DFT-HSE06 gives a near-interface interstitial H atom in the pseudomorphic Al₀.₂₅Ga₀.₇₅As-on-GaAs(001) stack (0.1 Å into the GaAs from interface 1, bonded to 1 As + 1 Ga at charge +1, bonded to 1 Ga at charge -1) (remark: one site in one model; this method missed its lab check) an isotropic As-75 hyperfine coupling of the atom with the most spin (charge state 0) of 316.0 MHz.